Computed values

Formula & Symmetry & System & Functional & Average volume per atom [Å³/atom] \\
\hline
Hf5Fe & C2/m & +1% uniaxial strain along [001] & MACE-MPA-0 (machine-learned potential) & 20 \\
Y2PtZn & P4/mmm & - & r2SCAN meta-GGA & 22 \\